Computed values

r2SCAN with HSE06 band edges predicts that Sn on Bi's site in Bi2CuSbO6 (space group P21/c) (in the growth that favours it most) has a formation energy for EF in the middle of the band gap of 1.78 eV.
r2SCAN with HSE06 band edges predicts that a H substitutional on O (HO) in ZrO2 (zirconia) (space group Pca2_1) (at (0.13, 0.43, 0.36) on Wyckoff site 4a, growth optimized to form this defect) (remark: further charges may be stable) has a formation energy for EF in the middle of the band gap of -0.77 eV.